First-principles data

Task: estimate the DFT (PBEsol) result for RuPt3 (space group I4/mmm) (on the lattice of RuIr3).
Answer: electrical resistivity at 300 K 7.5 μΩ cm

Task: estimate the r2SCAN meta-GGA result for Mo4CuPt3 (space group Amm2).
Answer: electrical resistivity at 300 K 28.2 μΩ cm

Q: What does r2SCAN meta-GGA give for orthorhombic Hf3ZrC2N2 (space group #65)?
A: The electrical resistivity at 300 K is 13.7 μΩ cm.

Task: estimate the DFT (PBEsol) result for orthorhombic Y2Pt2Ni (space group #71).
Answer: electrical resistivity at 300 K 82.0 μΩ cm

Q: What does DFT (PBEsol) give for tetragonal Ta2WV (space group #123)?
A: The electrical resistivity at 300 K is 12.0 μΩ cm.

Q: What does DFT (PBEsol) give for tetragonal Mg2Y2Au2AgZn (space group #115) (using the Mg2Sc2Au2AgZn cell parameters)?
A: The electrical resistivity at 300 K is 23.0 μΩ cm.

Q: What does DFT (PBEsol) give for orthorhombic TiMoSi (space group #46)?
A: The electrical resistivity at 300 K is 51.7 μΩ cm.

Task: estimate the r2SCAN meta-GGA result for cubic LiAu2Si (space group #225) (remark: doubtful).
Answer: electrical resistivity at 300 K 36.1 μΩ cm

Q: What does r2SCAN meta-GGA give for LaPdP (space group P-6m2) (remark: doubtful)?
A: The electrical resistivity at 300 K is 73.3 μΩ cm.

Measurements on unstrained RuO2 (P42/mnm) find a resistivity of 50 μΩ cm.
Task: estimate the DFT (PBEsol) result for RuO2 (space group P42/mnm) (+1.8% shear strain between [110] and [001]).
Answer: electrical resistivity at 300 K 39.4 μΩ cm

Q: What does r2SCAN meta-GGA give for hexagonal Hf2AlB6 (space group #191)?
A: The electrical resistivity at 300 K is 8.6 μΩ cm.

Task: estimate the r2SCAN meta-GGA result for hexagonal LaCuSb (space group #194) (remark: doubtful).
Answer: electrical resistivity at 300 K 138.9 μΩ cm

Q: What does r2SCAN meta-GGA give for Ti2CAs (space group P63/mmc)?
A: The electrical resistivity at 300 K is 42.0 μΩ cm.

Q: What does r2SCAN meta-GGA give for rhombohedral Ni3Zn3Al (space group #166)?
A: The electrical resistivity at 300 K is 15.5 μΩ cm.

Q: What does DFT (PBEsol) give for AgZr6Al (space group P4/mmm)?
A: The electrical resistivity at 300 K is 63.9 μΩ cm.

Task: estimate the DFT (PBEsol) result for orthorhombic TiMo3CN (space group #44).
Answer: electrical resistivity at 300 K 31.9 μΩ cm

Task: estimate the r2SCAN meta-GGA result for tetragonal BaAuInGe2 (space group #107) (using the BaAuAlGe2 cell parameters).
Answer: electrical resistivity at 300 K 14.4 μΩ cm

Task: estimate the r2SCAN meta-GGA result for orthorhombic WRuIrRh (space group #47) (using the WRuIrCo cell parameters).
Answer: electrical resistivity at 300 K 7.0 μΩ cm

Q: What does DFT (PBEsol) give for hexagonal YMgB4 (space group #191) (superlattice period 1 + 1)?
A: The electrical resistivity at 300 K is 31.6 μΩ cm.

Task: estimate the r2SCAN meta-GGA result for HfTaGa (space group Ima2).
Answer: electrical resistivity at 300 K 34.2 μΩ cm

Q: What does DFT (PBEsol) give for hexagonal LaIr2Al3 (space group #191)?
A: The electrical resistivity at 300 K is 18.3 μΩ cm.

Q: What does DFT (PBEsol) give for Ti3Nb (space group Cmcm) (remark: doubtful)?
A: The electrical resistivity at 300 K is 109.5 μΩ cm.

Task: estimate the r2SCAN meta-GGA result for tetragonal CaZnCu (space group #129).
Answer: electrical resistivity at 300 K 15.1 μΩ cm

Q: What does r2SCAN meta-GGA give for orthorhombic TiRuPtCu (space group #47)?
A: The electrical resistivity at 300 K is 35.9 μΩ cm.

Task: estimate the r2SCAN meta-GGA result for LaPt (space group P63/mmc).
Answer: electrical resistivity at 300 K 19.1 μΩ cm

Q: What does r2SCAN meta-GGA give for orthorhombic Ti3Ga (space group #63) (using the Ti3Si cell parameters)?
A: The electrical resistivity at 300 K is 52.7 μΩ cm.

Task: estimate the r2SCAN meta-GGA result for orthorhombic Ti3HfC3N (space group #38) (using the Ti3NbC3N cell parameters).
Answer: electrical resistivity at 300 K 13.5 μΩ cm

Task: estimate the DFT (PBEsol) result for tetragonal V5MoSi2 (space group #115) (remark: doubtful).
Answer: electrical resistivity at 300 K 158.7 μΩ cm

Task: estimate the r2SCAN meta-GGA result for tetragonal SrMgZrPt2 (space group #119) (using the SrMgTiPt2 cell parameters).
Answer: electrical resistivity at 300 K 53.8 μΩ cm

Q: What does DFT (PBEsol) give for TaTiMo4 (space group P-3m1)?
A: The electrical resistivity at 300 K is 8.7 μΩ cm.

Q: What does DFT (PBEsol) give for tetragonal LaRhSn3 (space group #107)?
A: The electrical resistivity at 300 K is 29.8 μΩ cm.

Task: estimate the r2SCAN meta-GGA result for tetragonal Mo4Cu (space group #87) (using the Mo4Ag cell parameters).
Answer: electrical resistivity at 300 K 50.9 μΩ cm